Relaxed structures from a DFT study of an O vacancy near the interface of SiO2 on Si(111)

They can include metastable forms and reference structures, such as a clean host or a free molecule. Learned potentials proposed many of the starting structures, and made any amorphous part.

A periodic cell (H12O169Si364), relaxed in HSE06:
545
Lattice="11.5491 13.3358 0 -11.5491 13.3358 0 -0.2515 0.7446 30.4363" pbc="T T T"
Si -1.997 3.609 0.569
Si 7.612 13.529 0.649
Si -1.992 16.95 0.559
Si -0.097 0.283 0.701
Si 0.035 6.894 0.728
Si 3.771 6.92 0.737
Si -1.977 10.238 0.669
Si -5.945 10.318 0.7
Si 1.856 10.27 0.722
Si 5.617 10.327 0.682
Si -3.936 13.535 0.652
Si -0.104 13.599 0.676
Si 2 16.777 0.679
Si 0.043 20.221 0.737
Si 3.772 20.27 0.739
Si -1.951 23.588 0.681
Si 1.857 23.608 0.74
Si 1.969 3.453 0.75
Si -7.766 13.726 0.79
Si 3.798 13.72 0.759
Si -5.861 16.929 0.837
Si 5.694 16.93 0.819
Si -3.915 6.857 0.861
Si -3.919 20.18 0.856
Si -3.961 9.163 1.381
Si 7.6 9.161 1.353
Si -9.692 12.518 1.448
Si 1.864 12.519 1.422
Si -3.887 15.793 1.405
Si -0.056 15.835 1.398
Si 7.659 15.788 1.403
Si -0.075 2.505 1.452
Si 1.906 5.719 1.486
Si -1.927 5.796 1.487
Si -7.794 9.148 1.54
Si -0.056 9.132 1.482
Si 3.762 9.146 1.51
Si -5.872 12.516 1.502
Si -2.003 12.459 1.462
Si 5.68 12.513 1.506
Si 9.552 12.47 1.472
Si 1.918 19.038 1.467
Si -1.925 19.131 1.491
Si -0.048 22.461 1.497
Si -5.874 19.147 1.594
Si 5.678 19.149 1.579
Si 3.838 15.828 1.735
Si -7.717 15.835 1.764
Si -0.074 2.492 3.827
Si -1.96 5.797 3.843
Si 1.874 5.773 3.85
Si -0.073 9.138 3.834
Si -3.934 9.155 3.773
Si 7.619 9.154 3.755
Si -9.701 12.496 3.821
Si -2.001 12.475 3.82
Si 1.852 12.496 3.8
Si 9.549 12.478 3.829
Si -3.899 15.803 3.792
Si -0.064 15.826 3.788
Si 7.648 15.801 3.791
Si -1.959 19.132 3.845
Si 1.88 19.101 3.836
Si -0.071 22.471 3.846
Si -7.776 9.148 3.88
Si 3.777 9.147 3.858
Si -5.86 12.493 3.858
Si 5.691 12.492 3.859
Si -5.861 19.154 3.923
Si 5.689 19.152 3.911
Si 3.794 15.818 4.027
Si -7.756 15.82 4.052
Si -3.905 4.693 4.601
Si -2.011 8.037 4.597
Si 1.852 8.015 4.608
Si -5.837 8.052 4.641
Si 5.714 8.057 4.635
Si -7.787 11.381 4.64
Si -3.927 11.365 4.606
Si -0.069 11.372 4.599
Si 3.762 11.379 4.629
Si 7.623 11.36 4.603
Si -1.981 14.703 4.597
Si 1.83 14.697 4.649
Si 9.559 14.701 4.615
Si -3.904 18.029 4.606
Si -0.051 18.023 4.64
Si 1.851 21.341 4.613
Si -2.013 21.372 4.599
Si -0.072 24.705 4.611
Si -0.055 4.693 4.653
Si 3.779 4.718 4.732
Si -9.721 14.697 4.668
Si -5.802 14.698 4.675
Si 5.744 14.698 4.67
Si 3.783 18.049 4.721
Si -3.912 4.704 6.962
Si -0.067 4.701 7.001
Si -2.007 8.039 6.968
Si 1.85 8.028 6.963
Si -5.841 8.051 6.994
Si 5.708 8.054 6.992
Si -7.785 11.378 6.999
Si -3.923 11.365 6.967
Si -0.08 11.373 6.959
Si 3.765 11.377 6.991
Si 7.625 11.361 6.966
Si -9.72 14.695 7.024
Si -5.825 14.697 7.019
Si -1.995 14.707 6.965
Si 1.83 14.697 7.008
Si 5.722 14.698 7.014
Si 9.549 14.703 6.976
Si -3.913 18.042 6.966
Si -0.064 18.035 6.992
Si 3.778 18.047 7.049
Si -2.01 21.375 6.971
Si 1.849 21.359 6.968
Si -0.082 24.707 6.97
Si 3.774 4.713 7.058
Si 1.834 10.251 7.747
Si -0.097 0.245 7.793
Si -1.999 3.592 7.759
Si 1.844 3.587 7.799
Si -3.925 6.926 7.773
Si -0.074 6.933 7.76
Si 3.778 6.944 7.779
Si -5.849 10.273 7.774
Si -1.998 10.262 7.761
Si 5.699 10.274 7.776
Si -7.773 13.6 7.792
Si -3.905 13.58 7.77
Si -0.094 13.583 7.783
Si 3.774 13.6 7.783
Si 7.638 13.577 7.773
Si -5.828 16.93 7.769
Si -1.997 16.931 7.756
Si 1.848 16.923 7.791
Si 5.723 16.93 7.766
Si -3.927 20.264 7.779
Si -0.077 20.265 7.76
Si 3.779 20.276 7.78
Si -2.001 23.596 7.77
Si 1.833 23.583 7.753
Si -2.006 3.6 10.109
Si 1.839 3.591 10.146
Si -3.932 6.933 10.139
Si -0.069 6.935 10.119
Si 3.772 6.934 10.125
Si 1.821 10.246 10.101
Si -5.853 10.273 10.131
Si -2.001 10.268 10.128
Si 5.696 10.274 10.135
Si -3.923 13.582 10.122
Si -0.105 13.585 10.142
Si 3.767 13.605 10.149
Si 7.622 13.58 10.124
Si -5.828 16.932 10.113
Si -2.005 16.944 10.107
Si 1.846 16.931 10.139
Si 5.724 16.933 10.111
Si -3.934 20.273 10.147
Si -0.071 20.272 10.12
Si 3.773 20.27 10.125
Si -2.004 23.605 10.138
Si 1.819 23.581 10.108
Si -7.78 13.602 10.157
Si 11.44 13.583 10.151
Si -0.102 2.481 10.904
Si -1.992 5.828 10.887
Si 1.855 5.817 10.915
Si -0.095 9.144 10.942
Si -7.791 9.16 10.88
Si -3.923 9.166 10.916
Si 3.757 9.16 10.879
Si -9.72 12.462 10.889
Si -5.847 12.488 10.935
Si 1.83 12.462 10.882
Si 5.696 12.491 10.935
Si -3.91 15.804 10.889
Si -0.096 15.823 10.888
Si 7.638 15.802 10.894
Si -7.758 15.851 10.899
Si 3.797 15.852 10.898
Si -5.865 19.144 10.917
Si 5.686 19.145 10.914
Si -1.993 19.172 10.9
Si 1.855 19.156 10.915
Si -3.924 22.506 10.93
Si -2.027 12.479 10.96
Si 9.516 12.481 10.969
Si -0.098 22.479 10.951
Si -1.98 5.835 13.234
Si 3.744 9.158 13.217
Si 1.815 12.448 13.226
Si -9.737 12.451 13.234
Si -3.902 15.803 13.236
Si -0.097 15.83 13.229
Si 7.644 15.8 13.243
Si -7.751 15.879 13.246
Si 3.808 15.883 13.248
Si 3.745 22.497 13.218
Si -0.107 2.483 13.251
Si 1.861 5.816 13.276
Si -0.114 9.135 13.318
Si -3.925 9.172 13.277
Si -5.856 12.492 13.301
Si -2.059 12.489 13.334
Si 5.683 12.499 13.3
Si 9.482 12.495 13.344
Si -5.878 19.134 13.277
Si 5.674 19.137 13.274
Si -1.981 19.187 13.252
Si 1.862 19.159 13.276
Si -3.927 22.517 13.296
Si -0.119 22.475 13.33
Si 1.872 14.713 13.834
Si 5.678 8.05 13.946
Si -5.871 8.052 13.946
Si -9.682 14.711 13.859
Si -3.897 18.038 13.936
Si 7.651 18.036 13.937
Si -0.07 4.705 14.029
Si 1.85 8.036 14.048
Si -7.797 11.367 14.023
Si 3.751 11.362 14.024
Si -5.847 14.743 14.027
Si 5.706 14.743 14.049
Si -0.066 18.047 14.03
Si -2.05 8.017 14.128
Si -0.132 11.374 14.065
Si -1.989 14.727 14.112
Si 9.542 14.725 14.146
Si 1.85 21.379 14.053
Si -0.139 24.716 14.071
Si -3.972 11.359 14.188
Si 7.561 11.378 14.196
Si -7.798 18.065 14.192
Si 3.755 18.073 14.187
Si -2.054 21.371 14.168
Si -9.653 14.686 16.144
Si 1.904 14.691 16.114
Si -3.875 18.007 16.248
Si 7.672 18.004 16.25
Si 5.668 8.047 16.259
Si -5.882 8.056 16.261
Si -0.045 4.718 16.375
Si 1.856 8.037 16.399
Si 3.713 11.349 16.37
Si -7.837 11.358 16.368
Si -0.194 11.366 16.421
Si -5.856 14.755 16.37
Si 5.695 14.759 16.4
Si -0.035 18.06 16.378
Si 1.855 21.389 16.406
Si -0.21 24.715 16.427
Si -2.092 7.955 16.522
Si 9.555 14.748 16.549
Si -1.964 14.752 16.501
Si -4.021 11.338 16.609
Si 7.494 11.375 16.617
Si -7.809 18.068 16.64
Si 3.749 18.09 16.632
Si -2.097 21.328 16.58
Si -7.775 13.595 17.041
Si 3.769 13.592 17.027
Si -4.121 6.805 17.144
Si 1.746 10.274 17.09
Si -11.521 13.633 17.075
Si 0.049 13.628 17.052
Si 1.737 23.629 17.091
Si 1.777 3.451 17.176
Si -0.062 6.932 17.174
Si -3.956 13.65 17.168
Si 1.804 16.792 17.156
Si -5.769 16.989 17.153
Si -1.948 17.023 17.232
Si 5.776 16.998 17.159
Si -4.117 20.141 17.155
Si -0.059 20.279 17.18
Si -1.955 3.69 17.251
Si 3.83 7.053 17.301
Si -6.018 10.171 17.272
Si -2.075 10.17 17.307
Si 5.53 10.157 17.276
Si 7.564 13.666 17.291
Si 3.828 20.411 17.312
Si -2.117 23.577 17.336
H -7.826 13.625 18.521
H 3.701 13.619 18.505
O 0.531 13.792 18.628
O 1.447 2.988 18.745
O -4.658 6.494 18.695
O 1.642 10.291 18.721
O -11.086 13.791 18.667
O 1.544 16.314 18.731
O -4.666 19.816 18.698
O 1.628 23.665 18.721
O -4.129 13.867 18.793
O -5.428 17.223 18.758
O 6.126 17.238 18.763
O -1.83 3.923 18.888
O 4.111 7.445 18.902
O 5.234 9.843 18.889
O -6.336 9.875 18.884
O 7.354 13.884 18.918
O -1.821 17.255 18.869
O 4.105 20.812 18.913
O -1.999 9.948 18.953
O -2.122 23.55 18.991
Si 0.173 6.818 19.503
Si 1.193 14.953 19.542
Si 0.163 20.181 19.509
Si -10.443 14.969 19.574
Si -5 18.52 19.639
Si 6.552 18.539 19.64
H 1.228 5.84 19.852
Si 4.53 8.717 19.853
Si -7.04 8.76 19.857
H 1.218 19.216 19.893
O -1.291 19.614 20.045
O -1.27 6.26 20.077
O 0.611 8.275 20.118
Si 1.614 9.556 20.148
O -3.563 11.673 20.069
O 0.576 21.655 20.106
Si -2.037 4.827 20.227
Si -3.527 13.278 20.152
Si -2.033 18.168 20.201
Si 1.585 22.934 20.15
O -9.095 14.444 20.29
O 2.511 14.379 20.273
O -3.629 4.946 20.45
Si -2.644 10.383 20.37
O 7.858 11.819 20.413
Si 7.758 13.44 20.421
O -2.022 13.797 20.351
O -3.625 18.259 20.436
O 3.141 9.195 20.526
O 3.113 22.567 20.527
Si -2.736 23.849 20.455
O 0.017 1.91 20.727
O 9.235 14.019 20.728
O 0.114 15.243 20.7
O -6.238 18.72 20.672
O 5.312 18.739 20.672
O -3.572 9.251 21.043
O -3.606 22.617 21.019
O -6.037 8.527 21.131
O 5.524 8.456 21.126
O 1.111 10.648 21.213
O 1.066 24.03 21.207
O -1.499 10.722 21.438
O -4.366 13.77 21.401
Si -0.912 14.231 21.429
O 4.811 14.626 21.387
O -6.806 14.669 21.499
O -1.446 17.498 21.526
O -1.542 24.059 21.499
O -1.488 4.14 21.561
Si 10.564 14.305 21.58
Si -8.396 14.79 21.694
Si 3.23 14.752 21.662
O -0.149 12.902 21.925
O -0.241 26.261 21.947
Si 6.7 9.129 22.041
Si -4.845 9.177 22.041
Si -0.116 11.291 22.016
Si -0.157 24.651 22.039
Si 6.21 14.186 22.076
O 2.807 16.258 22.099
O -8.768 16.296 22.156
Si -6.33 18.855 22.281
Si 5.205 18.855 22.282
Si -5.543 14.195 22.373
O 1.438 6.748 22.598
O -5.241 10.639 22.607
O 6.259 10.562 22.629
O -1.519 15.116 22.647
O 1.414 20.218 22.578
O -4.902 6.105 22.686
O -4.868 19.408 22.664
O 3.991 6.468 22.776
O 3.963 19.793 22.758
Si -1.032 3.457 22.935
O -8.917 13.778 22.852
O 2.75 13.764 22.863
O 10.178 15.201 22.877
Si -1.09 16.677 22.852
H 0.609 7.057 22.963
O 6.74 15.403 23.016
H 0.643 20.639 22.958
O 5.882 13.016 23.132
O 0.472 16.755 23.134
O 5.145 17.442 23.065
O -6.402 17.451 23.071
O 0.527 3.652 23.155
O -5.99 12.98 23.306
O -4.972 15.334 23.344
O -4.44 8.42 23.434
Si 2.028 16.722 23.449
O -4.391 21.708 23.419
Si 2.055 3.431 23.529
O 0.035 10.85 23.548
Si 2.611 6.337 23.636
Si 2.565 19.696 23.59
O 0.025 24.194 23.563
Si 6.115 11.606 23.84
Si -5.511 11.573 23.891
Si -4.532 6.917 24.015
Si 6.108 16.529 23.987
O 2.452 18.151 23.997
Si -4.474 20.204 23.995
O 2.589 4.806 24.13
Si -5.536 16.605 24.133
O -1.776 17.335 24.145
O -1.692 4.176 24.204
Si -9.295 14.043 24.411
Si 2.296 14.073 24.397
O 0.769 13.633 24.628
O 2.364 15.664 24.62
O -3.084 19.63 24.621
O -3.16 6.342 24.675
O -10.803 13.577 24.68
O -9.256 15.635 24.655
O 7.333 17.31 24.669
O -6.724 11.056 24.814
O 4.847 11.236 24.751
O 7.392 11.712 24.845
H -1.665 13.098 24.846
O -4.274 17.352 24.778
O 2.34 10.919 24.938
O -4.216 11.762 24.857
H 9.858 13.07 24.919
O 2.39 7.167 25.015
Si 0.76 10.612 24.959
O -5.699 19.949 25.044
O 2.378 20.46 25.013
Si 0.732 23.915 24.974
O 2.311 24.213 24.962
Si -2.885 4.778 25.074
Si -2.862 18.067 25.058
O 5.785 20.024 25.057
O 5.2 15.982 25.22
O 0.622 9.057 25.315
O 0.6 22.349 25.293
O -8.249 13.255 25.358
O 3.288 13.311 25.413
O -6.505 16.194 25.357
Si -7.998 11.672 25.592
Si 3.567 11.729 25.584
Si -0.413 13.091 25.597
Si -0.431 26.383 25.656
O 0.052 11.589 26.032
Si 1.488 7.95 26.101
Si 1.481 21.257 26.092
O 0.027 24.872 26.068
Si 7.572 11.937 26.44
Si -4.001 11.985 26.449
O -2.524 4.62 26.641
O -2.436 17.964 26.615
Si -5.786 19.607 26.628
Si 5.709 19.557 26.61
O -4.008 13.55 26.838
O 7.554 13.498 26.842
Si 5.119 16.47 26.771
O 5.729 17.967 26.831
O 0.352 7.139 26.948
O -2.601 11.299 26.89
O -0.581 14.006 26.905
Si -6.439 16.594 26.921
O -2.583 24.598 26.906
O 10.986 13.963 26.965
O -5.726 18.046 27.018
O 0.354 20.455 26.959
O 4.388 6.805 27.249
O -4.511 6.871 27.212
O 2.483 8.579 27.211
O 6.389 11.213 27.235
O -7.776 11.453 27.183
O 3.8 11.45 27.162
O -4.49 20.37 27.169
O 2.487 21.899 27.185
O -5.175 11.281 27.274
O 4.369 20.087 27.307
O 3.656 16.505 27.444
O -7.888 16.659 27.605
O 5.963 15.436 27.664
O -5.607 15.471 27.713
O -0.608 3.161 27.789
O -0.924 9.361 27.791
O -3.037 15.738 27.827
O 8.527 15.695 27.841
O -0.593 16.49 27.841
O -0.895 22.691 27.812
Si -2.131 3.688 27.904
O -9.966 15.133 27.922
O 1.573 15.076 27.946
Si -2.11 17.04 27.904
Si -0.013 1.674 28.046
Si 3.781 8.069 28.027
O -6.635 9.212 27.959
O 4.897 9.224 28.037
Si -6.52 10.819 27.992
Si 5.043 10.825 27.993
Si 7.329 14.648 27.953
Si -4.228 14.687 27.961
Si -0.024 14.985 28.043
Si 3.784 21.404 28.014
O -2.065 7.026 28.084
Si -0.636 7.777 28.069
O -3.498 9.186 28.119
Si -2.264 10.238 28.058
O -2.063 20.372 28.096
Si -0.624 21.104 28.081
Si -2.212 23.59 28.108
Si -3.572 7.581 28.273
Si -3.556 20.951 28.311
O -3.451 22.559 28.286
Si 2.745 15.933 28.642
Si -8.84 15.98 28.705
O -2.323 4.406 29.347
O -2.325 17.77 29.338
O 7.296 14.051 29.45
O -0.433 1.104 29.497
O 0.013 7.607 29.531
O 3.418 7.651 29.531
O -2.148 11.028 29.457
O -6.476 11.289 29.526
O 5.109 11.349 29.509
O -4.238 14.071 29.451
O -0.469 14.371 29.469
O 2.099 17.153 29.525
O 0.024 20.925 29.541
O 3.418 21.059 29.535
O -2.051 24.429 29.473
O 2.01 3.821 29.594
O -8.032 14.914 29.629
O 3.563 14.897 29.594
O -4.231 7.261 29.692
H 1.618 10.971 29.667
O -4.247 20.538 29.693
H 1.625 24.311 29.686
H -6.276 17.694 29.794
H 5.294 17.689 29.772
